Simulation summary

With GGA-PBE, we obtain for Np2SbO2 (I4/mmm) a mean atomic volume of 19 Å3/atom.

With a study of an altermagnet's splitting in HSE06 (with r2SCAN's k-mesh correction), we obtain for Mn2O(SO4) (I41/amd, no. 141) (remark: from a coarse k-mesh) a mean AM spin splitting at the HSE06 level of 0.063 eV.

With r²SCAN, we obtain for U3NbSb5 (P63/mcm) a mass per unit volume of 10.16 g/cm3, an energy above the convex hull of competing phases of -7 meV atom⁻¹, an energy of cohesion of 4.55 eV/atom and a DOS(E_F) of 0.66 per eV per atom.

Calculations on BeB2O4 (I-42d, no. 122) with GGA-PBE yield a formation energy per atom of -2.4 eV/atom.